Relaxed structures from a DFT study of an O vacancy near the interface of Hf0.5Zr0.5O2/SiO2 on Si(001)

They can include metastable forms and reference structures, such as a clean host or a free molecule. Learned potentials proposed many of the starting structures, and made any amorphous part.

A periodic cell (H4Hf17O129Si122Zr16, charge -2), relaxed in r2SCAN:
288
Lattice="10.8885 0 0 0 10.8885 0 1.0861 -0.355 38.0228" pbc="T T T"
O 2.897 2.732 0.156
O 8.362 8.108 0.208
Si 4.069 3.866 0.299
Si 9.501 9.27 0.272
Si 1.635 1.737 0.447
Si 2.047 7.053 0.381
Si 4.154 9.386 0.439
Si 7.241 6.973 0.524
Si 7.549 1.806 0.591
Si 9.23 3.583 0.631
Si 2.881 0.058 1.632
Si 0.294 8.161 1.553
Si 8.538 0.029 1.728
Si 5.722 2.803 1.672
Si 3.076 5.476 1.736
Si 8.361 5.394 1.821
Si 5.687 8.206 1.773
Si 0.154 2.776 1.884
Si 4.328 1.391 2.995
Si 9.843 6.807 3.018
Si 1.586 9.541 3.018
Si 1.619 4.17 3.099
Si 7.096 9.585 3.073
Si 9.839 1.3 3.218
Si 6.979 4.118 3.186
Si 4.395 6.813 3.152
Si 5.696 0.048 4.402
Si 2.994 2.754 4.398
Si 2.974 8.207 4.402
Si 8.473 8.181 4.392
Si 0.324 -0.038 4.511
Si 8.408 2.72 4.453
Si 0.278 5.509 4.462
Si 5.706 5.487 4.557
Si 1.677 1.386 5.811
Si 7.051 1.381 5.805
Si 4.321 4.096 5.827
Si 9.798 4.104 5.792
Si 1.639 6.864 5.803
Si 7.128 6.853 5.829
Si 9.811 9.511 5.821
Si 4.354 9.56 5.78
Si 8.441 0.021 7.125
Si 0.287 2.748 7.144
Si 2.985 5.495 7.149
Si 3.03 0.037 7.176
Si 5.715 2.751 7.158
Si 8.469 5.467 7.18
Si 0.289 8.179 7.184
Si 5.737 8.216 7.151
Si 4.393 1.402 8.543
Si 9.796 1.382 8.497
Si 1.636 4.139 8.504
Si 7.083 4.099 8.524
Si 4.374 6.833 8.509
Si 1.66 9.546 8.526
Si 7.113 9.57 8.517
Si 9.829 6.824 8.554
Si 11.145 0.003 9.841
Si 3.033 2.816 9.841
Si 5.788 0.054 9.877
Si 8.441 2.732 9.878
Si 0.293 5.463 9.904
Si 5.737 5.478 9.872
Si 3.045 8.2 9.883
Si 8.462 8.205 9.881
Si 1.643 1.416 11.085
Si 9.775 4.112 11.235
Si 1.673 6.835 11.244
Si 7.095 6.844 11.23
Si 4.467 9.559 11.214
Si 7.123 1.378 11.312
Si 4.399 4.138 11.276
Si 9.806 9.553 11.283
Si 3.07 0.123 12.381
Si 11.156 2.683 12.471
Si 3.061 5.538 12.632
Si 8.434 5.506 12.606
Si 5.82 8.217 12.645
Si 11.2 8.186 12.607
Si 8.441 -0.026 12.715
Si 5.771 2.779 12.652
Si 1.782 9.638 13.723
Si 1.637 4.055 13.76
Si 4.387 1.349 13.907
Si 9.866 1.349 13.966
Si 7.088 4.173 14.045
Si 9.836 6.83 14
Si 4.382 6.962 14.039
Si 7.169 9.479 14.206
Si 2.74 2.512 15.092
Si 11.024 5.169 15.121
Si 0.661 0.189 15.152
Si 8.766 2.991 15.214
Si 3.466 8.864 15.153
Si 5.261 10.464 15.193
Si 5.933 5.818 15.359
O 1.674 1.384 15.617
Si 8.389 7.829 15.614
O 9.908 4.08 15.703
O 7.158 6.782 15.867
H 0.911 5.793 16.211
O 8.11 2.266 16.525
O 3.199 3.264 16.456
O 11.319 10.211 16.531
H 5.468 -0.001 16.608
O 5.098 5.475 16.722
O 2.794 8.85 16.668
O 9.069 8.02 17.118
Si 1.468 9.353 17.465
O 0.7 8.014 17.911
Si 7.855 2.801 18.04
Si 2.669 3.349 17.988
O 6.623 3.845 17.977
O 1.151 3.947 18.04
O 10.139 5.811 18.083
Si 5.338 4.803 18.172
Si 10.122 7.42 18.246
O 9.301 3.374 18.516
O 2.637 1.874 18.621
O 3.904 4.189 18.675
Si 10.596 4.375 18.719
O 1.931 10.233 18.739
O 7.252 1.63 18.953
O 5.823 5.867 19.296
Si 1.965 0.749 19.558
O 9.868 7.816 19.811
O 11.327 1.187 19.912
O 6.418 10.185 19.894
Si 7.311 0.632 20.223
O 10.844 4.487 20.279
O 8.908 0.331 20.352
Si 6.381 5.648 20.809
O 2.82 0.615 20.903
Si 10.176 1.043 21.027
O 7.816 4.954 20.994
Hf 5.64 9.118 21.335
O 6.492 7.189 21.391
Si 10.244 7.284 21.362
O 6.779 1.234 21.614
O 5.252 4.743 21.569
O 2.845 5.852 21.622
O 3.778 8.303 21.646
O 1.042 7.834 21.8
O 9.904 2.426 21.875
Zr 9.642 4.638 21.876
O 2.999 3.239 22.205
Si 3.782 4.644 22.198
Si 2.588 7.346 22.195
O 10.618 0.147 22.312
O 9.559 8.39 22.412
O 4.756 10.518 22.624
O 7.074 9.468 22.675
Hf 3.113 1.095 22.784
O 11.318 4.906 23.164
Zr 7.569 7.492 23.291
O 2.197 10.02 23.308
Zr 11.184 9.35 23.403
Hf 6.492 0.609 23.522
O 1.428 1.912 23.522
O 4.885 1.957 23.716
O 3.762 4.889 23.838
O 2.786 7.452 23.848
Hf 10.268 1.712 23.873
O 8.238 1.686 23.955
O 9.09 4.183 24.035
O 6.812 5.351 23.964
O 5.51 7.671 24.004
Zr 4.048 9.23 24.147
Hf 1.821 3.869 24.171
O 10.534 -0.125 24.821
Zr 10.196 5.855 24.822
O 11.206 7.776 24.753
Zr 7.433 3.503 24.942
Hf 5.164 5.93 25.01
O 8.557 7.45 24.979
O 5.903 10.087 25.013
O 3.456 0.34 25.104
O 11.019 3.034 25.302
O 1.231 5.431 25.546
O 6.541 1.563 25.624
Zr 4.505 2.155 25.769
O 5.534 4.005 25.846
O 2.68 3.016 25.879
Hf 1.959 7.28 25.985
O 3.491 8.734 26.06
O 3.669 6.072 26.451
O 6.566 6.336 26.524
O 8.53 9.737 26.594
O 9.634 5.964 26.75
Zr 6.684 10.628 26.792
O 7.89 3.691 26.912
O 1.097 9.121 26.923
Hf 10.404 10.48 26.867
O 1.37 0.798 27.008
Hf 8.192 7.578 26.971
Zr 2.906 10.455 26.967
O 9.858 1.504 27.113
Hf 0.864 2.738 27.166
O 4.649 0.767 27.401
O 6.44 8.782 27.7
Zr 6.441 4.865 27.937
O 1.77 6.859 28.067
O 9.838 7.896 28.213
O 7.215 1.089 28.28
O 10.322 3.904 28.29
Hf 8.784 2.507 28.439
O 4.865 3.547 28.397
O 2.202 3.739 28.352
Zr 3.258 5.494 28.445
O 7.93 6.102 28.716
Hf 9.875 5.831 28.879
O 5.09 6.361 28.929
O 2.69 9.65 28.949
O 10.513 10.339 28.957
Zr 11.624 8.502 29.051
Zr 5.544 1.815 29.275
O 0.847 1.879 29.495
O 7.223 3.452 29.49
Hf 5.676 8.281 29.491
O 5.312 10.434 29.772
O 3.647 1.469 29.963
O 11.039 6.912 30.236
Hf 2.314 2.973 30.258
O 9.176 1.871 30.355
O 2.839 5.093 30.399
O 7.292 8.18 30.488
Hf 3.494 10.326 30.601
Zr 10.82 0.501 30.677
O 9.504 4.653 30.853
O 4.322 8.442 31.002
O 11.762 9.36 30.98
O 5.794 2.48 31.338
Zr 7.868 3.233 31.485
O 1.926 0.838 31.727
O 1.023 3.685 31.741
Si 7.664 8.42 32.037
O 3.477 3.378 32.137
Si 10.546 4.492 32.066
O 7.051 4.954 32.185
Hf 11.129 7.856 32.223
O 9.134 7.876 32.29
O 9.843 0.132 32.423
O 2.355 7.219 32.367
O 7.427 9.973 32.403
Zr 2.485 5.185 32.524
Si 4.793 2.598 32.617
O 11.182 5.811 32.734
O 7.753 1.721 32.767
O 3.194 9.839 32.821
O 6.477 7.617 32.9
Si 8.362 0.259 33.044
O 4.228 1.134 33.046
Si 2.724 0.475 33.109
O 4.712 5.957 33.057
Hf 4.029 7.958 33.055
O 9.759 3.576 33.188
Si 6.358 5.957 33.211
O 5.41 3.329 33.945
O 11.179 8.708 34.025
O 1.912 0.777 34.443
O 2.419 5.212 34.505
O 7.173 5.841 34.626
O 8.208 0.062 34.667
Si 9.977 3.436 34.84
O 3.389 7.633 34.922
O 11.5 2.884 35.199
O 8.786 2.503 35.375
O 3.472 2.564 35.449
O 9.622 4.909 35.398
O 9.248 7.468 35.35
Si 5.099 2.821 35.478
Si 2.429 6.459 35.536
Si 10.749 8.136 35.458
O 6.184 1.594 35.643
Si 1.951 1.958 35.562
Si 8.476 6.062 35.586
Si 7.793 1.25 35.681
O 11.806 6.971 35.84
O 5.445 3.837 36.711
O 10.822 9.231 36.692
O 1.885 1.272 37.032
O 2.882 5.906 37.001
O 7.873 6.006 37.095
O 8.152 0.794 37.181
H 10.804 3.663 37.33
H 5.892 9.601 37.252
O 4.166 7.891 37.971

A periodic cell (H4Hf17O129Si122Zr16, charge -1, net moment 1 μB), relaxed in r2SCAN:
288
Lattice="10.8885 0 0 0 10.8885 0 1.0861 -0.355 38.0228" pbc="T T T"
O 2.9 2.739 0.154
O 8.371 8.114 0.214
Si 4.069 3.878 0.286
Si 9.502 9.285 0.267
Si 1.636 1.745 0.437
Si 2.054 7.07 0.382
Si 4.166 9.398 0.422
Si 7.247 6.981 0.52
Si 7.554 1.819 0.585
Si 9.242 3.596 0.615
Si 0.303 8.181 1.546
Si 2.894 0.07 1.618
Si 8.547 0.044 1.724
Si 5.73 2.821 1.662
Si 3.087 5.489 1.729
Si 8.376 5.404 1.811
Si 5.697 8.221 1.764
Si 0.163 2.791 1.875
Si 4.343 1.401 2.981
Si 9.86 6.818 3.006
Si 1.604 9.553 3.007
Si 1.634 4.18 3.087
Si 4.412 6.823 3.141
Si 7.109 9.596 3.063
Si 9.854 1.313 3.207
Si 6.997 4.128 3.174
Si 5.712 0.06 4.393
Si 8.428 2.732 4.449
Si 3.013 2.764 4.388
Si 2.993 8.217 4.395
Si 8.49 8.194 4.382
Si 0.343 -0.024 4.502
Si 0.297 5.522 4.452
Si 5.728 5.499 4.548
Si 1.698 1.397 5.801
Si 7.071 1.389 5.796
Si 4.343 4.106 5.815
Si 9.821 4.115 5.784
Si 1.661 6.873 5.794
Si 7.15 6.863 5.819
Si 9.832 9.523 5.809
Si 4.376 9.57 5.771
Si 8.465 0.03 7.12
Si 0.312 2.76 7.139
Si 3.01 5.505 7.143
Si 5.762 8.228 7.146
Si 3.054 0.048 7.17
Si 5.739 2.763 7.152
Si 8.494 5.479 7.175
Si 0.312 8.191 7.176
Si 4.422 1.411 8.535
Si 9.825 1.39 8.489
Si 1.665 4.148 8.498
Si 7.111 4.109 8.517
Si 4.403 6.84 8.501
Si 9.857 6.834 8.546
Si 1.688 9.554 8.516
Si 7.141 9.579 8.512
Si 0.289 0.011 9.836
Si 3.067 2.827 9.838
Si 5.818 0.065 9.872
Si 8.473 2.741 9.873
Si 0.325 5.474 9.9
Si 5.768 5.488 9.868
Si 3.075 8.208 9.877
Si 8.493 8.213 9.879
Si 1.679 1.422 11.074
Si 9.81 4.12 11.229
Si 1.708 6.843 11.239
Si 7.128 6.851 11.227
Si 4.5 9.566 11.205
Si 7.155 1.389 11.305
Si 4.434 4.149 11.273
Si 9.842 9.559 11.276
Si 3.106 0.129 12.374
Si 11.2 2.693 12.461
Si 5.809 2.791 12.649
Si 3.099 5.55 12.631
Si 8.469 5.511 12.604
Si 5.856 8.229 12.642
Si 11.238 8.194 12.604
Si 8.478 -0.017 12.703
Si 1.822 9.645 13.719
Si 1.684 4.057 13.756
Si 4.43 1.351 13.895
Si 9.911 1.355 13.944
Si 7.126 4.18 14.048
Si 9.876 6.833 13.991
Si 4.42 6.974 14.038
Si 7.214 9.491 14.197
Si 0.698 0.199 15.141
Si 2.788 2.51 15.086
Si 11.066 5.169 15.108
Si 3.516 8.886 15.149
Si 8.813 2.986 15.197
Si 5.314 10.478 15.187
Si 5.975 5.834 15.356
O 1.713 1.392 15.61
Si 8.435 7.84 15.6
O 9.954 4.075 15.695
O 7.201 6.798 15.859
H 0.965 5.799 16.186
O 8.171 2.229 16.5
O 3.271 3.239 16.454
O 11.35 10.221 16.516
H 5.515 0.016 16.601
O 5.14 5.507 16.725
O 2.858 8.908 16.666
O 9.122 8.03 17.099
Si 1.51 9.372 17.447
O 0.77 8 17.843
O 6.646 3.81 17.903
Si 7.885 2.775 18.002
Si 2.722 3.338 17.977
O 1.193 3.925 17.988
O 10.188 5.806 18.016
Si 5.386 4.786 18.147
Si 10.195 7.416 18.197
O 9.313 3.392 18.49
O 2.688 1.88 18.646
Si 10.634 4.366 18.637
O 3.945 4.203 18.662
O 1.925 10.245 18.738
O 7.291 1.633 18.948
O 5.948 5.812 19.285
Si 1.981 0.757 19.564
O 9.982 7.79 19.769
O 11.343 1.229 19.895
O 6.463 10.233 19.987
O 10.879 4.487 20.204
Si 7.329 0.702 20.274
O 8.925 0.4 20.42
Si 6.346 5.643 20.835
O 2.793 0.592 20.928
Si 10.228 1.079 21.045
O 7.803 5.108 21.323
Si 10.363 7.311 21.332
O 5.214 4.685 21.508
O 6.461 7.165 21.469
Hf 5.826 9.158 21.488
O 6.786 1.405 21.619
O 2.899 5.857 21.665
Zr 9.791 4.639 21.839
O 1.169 7.822 21.843
O 9.978 2.458 21.916
O 3.911 8.315 21.893
O 2.929 3.215 22.186
Si 3.767 4.584 22.206
O 10.704 0.177 22.314
Si 2.69 7.333 22.296
O 9.704 8.437 22.323
O 7.167 9.754 22.726
O 4.78 10.571 22.664
Hf 3.105 1.045 22.812
O 11.293 4.872 23.188
Zr 7.541 6.638 23.323
O 2.234 9.97 23.347
Zr 11.189 9.326 23.381
Hf 6.527 0.671 23.499
O 1.442 1.887 23.632
O 4.816 1.987 23.73
Hf 10.306 1.623 23.912
O 3.722 4.798 23.86
O 8.8 4.787 23.934
O 6.432 5.068 23.926
O 8.293 1.931 23.983
O 2.876 7.356 23.967
O 5.612 7.577 24.068
Hf 1.817 3.839 24.204
Zr 4.11 9.206 24.16
O 10.496 -0.177 24.829
O 11.238 7.777 24.779
Zr 10.275 5.914 24.871
O 8.524 7.352 24.892
Zr 7.392 3.534 25.04
O 5.854 10.123 25.04
O 3.418 0.34 25.124
Hf 4.985 5.948 25.088
O 10.87 3.118 25.27
O 6.54 1.587 25.595
O 1.265 5.427 25.581
Zr 4.468 2.144 25.747
O 2.611 2.997 25.91
O 5.481 3.985 25.98
Hf 1.96 7.311 26.058
O 3.493 8.741 26.093
O 3.615 6.063 26.544
O 6.552 6.277 26.465
O 8.494 9.724 26.559
O 9.639 5.978 26.758
Zr 6.649 10.615 26.798
Hf 8.159 7.569 26.901
O 1.073 9.134 26.941
Hf 10.359 10.472 26.896
O 1.312 0.814 26.993
O 7.881 3.716 26.959
Zr 2.866 10.477 26.969
O 9.811 1.507 27.106
Hf 0.8 2.758 27.165
O 4.618 0.798 27.402
O 6.427 8.755 27.679
Zr 6.382 4.874 27.977
O 1.74 6.873 28.12
O 9.795 7.914 28.188
O 7.174 1.104 28.273
O 10.276 3.91 28.299
O 2.136 3.742 28.377
Hf 8.755 2.494 28.474
O 4.792 3.604 28.529
Zr 3.215 5.481 28.537
O 7.881 6.138 28.688
Hf 9.818 5.844 28.886
O 5.069 6.37 28.941
O 2.628 9.673 28.965
O 10.457 10.347 28.97
Zr 11.569 8.507 29.069
Zr 5.502 1.829 29.283
O 11.683 1.871 29.501
O 7.194 3.455 29.5
Hf 5.678 8.286 29.493
O 5.287 10.417 29.745
O 3.615 1.453 29.972
O 10.966 6.918 30.244
Hf 2.268 2.947 30.274
O 9.132 1.861 30.382
O 2.781 5.085 30.448
O 7.284 8.186 30.506
Hf 3.477 10.313 30.601
Zr 10.784 0.491 30.705
O 9.463 4.647 30.855
O 4.302 8.428 30.993
O 11.695 9.353 30.997
O 5.762 2.465 31.345
Zr 7.828 3.225 31.509
O 1.889 0.832 31.73
O 0.979 3.659 31.759
Si 10.505 4.478 32.068
Si 7.631 8.414 32.061
O 3.438 3.359 32.152
O 7.012 4.949 32.193
Hf 11.088 7.841 32.239
O 9.095 7.863 32.334
O 9.805 0.131 32.445
O 2.319 7.195 32.37
O 7.389 9.966 32.426
Si 4.759 2.58 32.622
Zr 2.44 5.16 32.565
O 11.146 5.793 32.741
O 7.709 1.714 32.791
O 3.155 9.822 32.809
O 6.431 7.608 32.904
O 4.198 1.112 33.043
Hf 3.994 7.941 33.05
Si 8.323 0.253 33.065
Si 2.692 0.458 33.109
O 4.676 5.941 33.08
O 9.71 3.568 33.19
Si 6.323 5.949 33.224
O 5.386 3.313 33.943
O 11.166 8.702 34.032
O 1.89 0.765 34.447
O 2.377 5.208 34.539
O 7.154 5.842 34.632
O 8.179 0.055 34.687
Si 9.946 3.43 34.84
O 3.358 7.635 34.922
O 11.472 2.872 35.19
O 8.757 2.503 35.388
O 3.447 2.563 35.447
O 9.605 4.907 35.396
O 9.231 7.47 35.359
Si 5.075 2.816 35.478
Si 10.73 8.142 35.467
Si 1.928 1.954 35.557
Si 8.461 6.062 35.585
Si 2.404 6.468 35.554
Si 7.766 1.248 35.693
O 6.157 1.59 35.662
O 11.785 6.982 35.872
O 5.428 3.848 36.698
O 10.805 9.251 36.688
O 1.872 1.277 37.034
O 2.876 5.916 37.012
O 7.867 6.008 37.1
O 8.137 0.794 37.192
H 5.905 9.607 37.234
H 10.821 3.677 37.317
O 4.178 7.899 37.965

A periodic cell (H4Hf17O129Si122Zr16, charge -1, net moment 1 μB), relaxed in r2SCAN:
288
Lattice="10.8885 0 0 0 10.8885 0 1.0861 -0.355 38.0228" pbc="T T T"
O 2.863 2.729 0.144
O 8.329 8.111 0.202
Si 4.041 3.856 0.299
Si 9.471 9.269 0.277
Si 1.604 1.731 0.43
Si 2.019 7.053 0.397
Si 4.119 9.389 0.445
Si 7.215 6.969 0.514
Si 7.52 1.8 0.592
Si 9.193 3.577 0.625
Si 2.838 0.054 1.634
Si 0.254 8.15 1.56
Si 8.496 0.019 1.732
Si 5.683 2.785 1.671
Si 3.041 5.463 1.738
Si 8.321 5.385 1.818
Si 5.649 8.192 1.764
Si 0.116 2.762 1.869
Si 4.282 1.382 2.999
Si 9.798 6.796 3.019
Si 1.541 9.533 3.02
Si 1.573 4.157 3.091
Si 7.048 9.572 3.07
Si 9.796 1.294 3.214
Si 6.936 4.106 3.181
Si 4.354 6.804 3.151
Si 5.642 0.029 4.403
Si 2.94 2.741 4.398
Si 2.923 8.191 4.404
Si 8.418 8.167 4.391
Si 8.36 2.706 4.455
Si 0.227 5.491 4.46
Si 0.27 10.837 4.514
Si 5.656 5.469 4.557
Si 1.619 1.374 5.812
Si 6.995 1.365 5.804
Si 4.263 4.082 5.826
Si 9.743 4.091 5.795
Si 1.582 6.846 5.804
Si 7.071 6.838 5.829
Si 4.296 9.543 5.785
Si 9.748 9.498 5.82
Si 8.374 -0.002 7.133
Si 2.964 0.019 7.179
Si 0.225 2.73 7.15
Si 5.649 2.73 7.156
Si 8.405 5.45 7.181
Si 2.922 5.473 7.155
Si 0.219 8.159 7.183
Si 5.673 8.193 7.156
Si 4.327 1.381 8.545
Si 9.727 1.364 8.498
Si 1.573 4.117 8.514
Si 7.011 4.083 8.519
Si 4.306 6.812 8.515
Si 1.583 9.529 8.521
Si 7.039 9.548 8.526
Si 9.755 6.808 8.559
Si 11.067 -0.02 9.846
Si 5.705 0.026 9.888
Si 8.358 2.71 9.871
Si 2.967 2.786 9.854
Si 5.661 5.447 9.88
Si 11.109 5.444 9.904
Si 2.963 8.182 9.877
Si 8.379 8.178 9.896
Si 1.574 1.38 11.092
Si 9.694 4.086 11.219
Si 1.596 6.823 11.24
Si 7.003 6.816 11.248
Si 4.366 9.537 11.222
Si 7.039 1.36 11.309
Si 4.331 4.105 11.293
Si 9.716 9.538 11.289
Si 2.978 0.088 12.422
Si 11.07 2.653 12.447
Si 2.978 5.516 12.622
Si 8.354 5.464 12.601
Si 11.119 8.175 12.602
Si 8.34 -0.039 12.718
Si 5.691 2.731 12.68
Si 5.691 8.182 12.652
Si 1.538 4.04 13.723
Si 1.68 9.609 13.771
Si 4.288 1.316 13.956
Si 9.797 1.325 13.95
Si 9.744 6.821 13.967
Si 7.029 4.12 14.058
Si 4.263 6.921 14.07
Si 7.012 9.481 14.181
Si 2.628 2.523 15.086
Si 10.957 5.184 15.093
Si 0.569 0.186 15.19
Si 8.751 2.97 15.218
Si 3.284 8.773 15.248
Si 5.862 5.768 15.332
Si 5.1 10.4 15.263
Si 8.25 7.851 15.499
O 1.577 1.394 15.639
O 9.87 4.083 15.712
O 7.069 6.766 15.8
H 0.876 5.802 16.17
O 3.047 3.348 16.427
O 8.216 2.197 16.56
O 11.209 10.254 16.596
H 5.377 -0.055 16.664
O 5.116 5.409 16.74
O 2.491 8.648 16.717
O 8.906 8.114 16.994
Si 1.288 9.362 17.568
O 6.485 3.555 17.907
Si 7.873 2.732 18.047
Si 2.596 3.386 17.979
O 10.043 5.928 17.973
O 1.071 3.978 18.128
Si 5.32 4.651 18.141
Si 9.781 7.513 18.238
O 11.222 8.258 18.266
O 2.699 1.897 18.579
O 9.225 3.502 18.567
O 3.834 4.213 18.659
Si 10.506 4.531 18.666
O 1.979 10.261 18.727
O 7.453 1.529 19.015
O 5.953 5.575 19.312
Si 2.098 0.766 19.549
O 9.012 7.702 19.675
O 0.605 1.296 19.926
O 6.679 10.081 19.991
O 10.728 4.848 20.233
Si 7.567 0.534 20.271
O 9.17 0.246 20.399
Si 6.357 5.231 20.841
O 2.968 0.599 20.896
Si 10.398 1.035 21.058
O 7.835 4.659 21.16
Si 9.174 7.753 21.329
Hf 6.003 8.825 21.338
O 5.3 4.148 21.465
O 6.278 6.69 21.541
O 7.156 1.188 21.682
O 3.297 5.768 21.725
O 10.282 8.817 21.731
O 10.045 2.433 21.887
Zr 9.741 4.487 21.851
O 4.148 8.266 21.974
O 7.823 8.539 22.093
O 2.861 3.158 22.205
Si 3.916 4.364 22.247
O 1.565 7.683 22.195
O 10.995 0.259 22.351
Si 3.033 7.189 22.436
O 5.402 10.306 22.601
Hf 3.174 1.04 22.818
O 11.323 4.855 23.157
Zr 0.671 9.213 23.168
O 2.574 9.985 23.311
Zr 7.581 6.657 23.351
Hf 6.606 0.861 23.565
O 4.932 1.962 23.582
O 1.588 1.821 23.75
O 3.862 4.584 23.909
O 8.882 4.94 23.889
O 6.468 5.008 23.871
Hf 10.443 1.543 23.971
O 8.435 2.01 24.024
O 3.341 7.194 24.109
O 5.877 7.619 24.119
Hf 1.855 3.833 24.201
Zr 4.435 9.214 24.163
O 11.483 7.829 24.745
Zr 10.446 6.024 24.811
O 8.743 7.46 24.818
O 10.633 10.642 24.799
O 6.266 10.165 24.921
Hf 5.049 5.936 25.045
O 3.731 0.341 25.083
Zr 7.519 3.625 25.07
O 10.98 3.106 25.274
O 1.411 5.475 25.521
O 6.598 1.702 25.565
Zr 4.532 2.218 25.751
O 2.682 3.034 25.946
O 5.6 4.043 26.011
Hf 2.166 7.328 26.082
O 3.718 8.775 26.092
O 6.721 6.286 26.373
O 3.781 6.053 26.583
O 8.63 9.758 26.587
O 9.776 5.992 26.676
Zr 6.807 -0.241 26.814
Hf 8.307 7.599 26.834
Hf 10.531 10.453 26.849
O 1.46 0.806 26.925
O 1.269 9.135 26.937
O 8.014 3.758 26.971
Zr 3.038 10.497 26.962
O 9.942 1.489 27.106
Hf 0.925 2.745 27.189
O 4.759 0.876 27.398
O 6.532 8.793 27.632
Zr 6.5 4.93 27.954
O 1.89 6.876 28.116
O 9.962 7.925 28.108
O 7.308 1.142 28.242
O 10.399 3.936 28.272
O 2.242 3.76 28.394
Hf 8.889 2.514 28.463
O 4.891 3.688 28.54
Zr 3.364 5.47 28.572
O 8.022 6.189 28.622
Hf 9.951 5.871 28.838
O 5.215 6.413 28.933
O 10.603 10.343 28.942
O 2.769 9.709 28.959
Zr 11.713 8.52 29.06
Zr 5.613 1.883 29.249
O 0.9 1.873 29.444
O 7.299 3.472 29.473
Hf 5.788 8.332 29.468
O 5.42 10.465 29.722
O 3.729 1.494 29.947
O 11.064 6.938 30.214
Hf 2.352 2.953 30.28
O 9.248 1.88 30.363
O 2.889 5.096 30.463
O 7.391 8.205 30.473
Hf 3.616 10.358 30.593
Zr 10.884 0.492 30.677
O 9.546 4.675 30.819
O 4.423 8.469 30.98
O 0.902 9.365 30.988
O 5.841 2.512 31.328
Zr 7.913 3.248 31.492
O 1.979 0.863 31.688
O 1.044 3.674 31.737
Si 10.575 4.502 32.043
Si 7.715 8.417 32.039
O 3.497 3.36 32.158
O 7.08 4.962 32.166
Hf 11.166 7.864 32.236
O 2.396 7.213 32.349
O 9.175 7.859 32.309
O 9.882 0.125 32.404
O 7.468 9.967 32.404
Si 4.836 2.598 32.608
Zr 2.512 5.173 32.567
O 7.79 1.716 32.742
O 11.224 5.812 32.718
O 3.22 9.839 32.782
O 6.508 7.612 32.87
Si 8.403 0.258 33.035
O 4.282 1.113 32.995
Hf 4.062 7.957 33.041
Si 2.766 0.478 33.08
O 4.739 5.956 33.055
O 9.762 3.597 33.159
Si 6.386 5.958 33.199
O 5.44 3.326 33.94
O 11.204 8.721 34.027
O 1.94 0.782 34.401
O 2.439 5.221 34.531
O 7.199 5.843 34.609
O 8.248 0.071 34.656
Si 9.988 3.443 34.818
O 3.418 7.639 34.907
O 11.514 2.883 35.157
O 8.793 2.515 35.349
O 9.267 7.473 35.342
O 3.488 2.554 35.419
O 9.648 4.918 35.376
Si 1.962 1.956 35.534
Si 5.114 2.813 35.472
Si 2.452 6.481 35.549
Si 10.761 8.151 35.462
O 6.2 1.586 35.624
Si 8.497 6.065 35.576
Si 7.811 1.254 35.667
O 11.83 6.997 35.839
O 5.442 3.822 36.712
O 10.812 9.238 36.699
O 1.876 1.27 36.999
O 2.888 5.911 37.007
O 7.88 5.997 37.076
O 8.161 0.799 37.166
H 10.758 3.641 37.315
H 5.855 9.607 37.257
O 4.124 7.901 37.981
